DFT results

formula & symmetry & case & functional & remark & result \\
\hline
fluorinated monoclinic HfO$_{2}$(001) surface with 7.6 bridging F atoms per nm² & - & N atom (bonded to 2 C and Hf, and to Hf of the surface; one of 2 alike) of intact adsorbed HfCp(NMe2)3, coverage 0.95 × 10¹⁴ cm⁻² & r²SCAN+rVV10 & one of several forms of this termination; the surface is metastable, as it has a lower form & bonded N–C distance 1.47 Å; bonded N–Hf distance 2.41 Å; N(adsorbate)-Hf(surface) bond distance 2.23 Å; Δz above the uppermost heavy atom of the adsorbate-free surface 1.2 Å \\
4H-SiC & - & Cl atom occupying a C lattice site adjacent to a P atom occupying a Si lattice site, 4H polytype, charge +1, spin 1/2, on the hexagonal site of C and the hexagonal site of Si, about Cs symmetry, nucleus: Si with 4 C at 1.89 to 1.90 Å, 2.65 Å from the atom with the most spin & r²SCAN on HSE06 geometries & - & Voronoi atomic spin population ρ 0.053 electrons \\
OH-terminated α-cristobalite SiO$_{2}$(101) with 4.9 single Si-OH groups per nm² & - & band of the C-H stretch of CH bonded to two O (one mode per cell) at the reacting site after the step O-HfCl3* + HCOOH → O-HfCl2(O2CH)* + HCl (earlier: HfCl4 binds at O-H and loses Cl as HCl), 1.6 nm² surface cell & rev-vdW-DF2 & the product may have lower forms & average interatomic distance in the bonds that stretch 1.106 Å \\
Si(100)-(2×1), with one F on each dimer atom & - & etch step (*Si)SiF3 + Cl(g) → *Si• + SiClF3(g) (Cl• breaking the last Si-Si back bond; once the site has reacted with 2 F2), 1.18 nm² cell & rev-vdW-DF2//r²SCAN+rVV10 & not checked against measurements; its electronic state is in doubt & desorption energy of the volatile product 0.37 eV \\
amorphous oxide of In and Ga in the atomic ratio 1:1 & - & Ga atom (bonded to 4 O at 1.82 to 1.95 Å), undefected host, quenched structure no. 5 & LAK on r²SCAN geometries & such values missed their lab check; a learned potential made the glass & nuclear quadrupole coupling constant C_Q of ⁷¹Ga 25.4 MHz \\
amorphous In-Ga-Zn-O (In:Ga:Zn = 1:1:2) & - & O atom (neighbours Ga at 1.86 Å (which has 4 O), Zn at 2.07 Å (4 O), Zn at 2.19 Å (4 O), In at 2.20 Å (5 O); 2.89 Å from the defect) at an O vacancy (charge 0; the missing O was bonded to 1 In, 1 Ga and 2 Zn; nearest metals Zn at 1.8 Å, In at 1.9 Å, Zn at 1.9 Å, Ga at 2.5 Å and Zn at 3.4 Å) & HSE06 ΔSCF on r²SCAN geometries & not checked against measurements; a learned potential made the glass & O 1s XPS binding energy shift vs. the mean over O atoms in the defect-free film 0.81 eV \\
the gas-phase protolysis ScCp2Cl + CH3OH → Sc(CH3O)CpCl + CpH & - & - & PBE0-D3(BJ)//ωB97X-D3(BJ) & the same calculation in ωB97M-V missed its lab check on activation energies; the saddle lies below the separated products & H(TS) − H(separated reactants) at 298 K on the singlet (S = 0) surface 21.4 kJ/mol \\
wurtzite GaN & P63mc & F on N's site next to Mn on Ga's site, charge -1, spin 5/2, about C1 symmetry, nucleus: Ga with 4 N at 1.91 to 1.97 Å, 3.15 Å from the atom with the most spin & r²SCAN on HSE06 geometries & - & e²qQ/h for ⁶⁹Ga -10.0 MHz; Voronoi atomic spin population ρ 0.012 electrons \\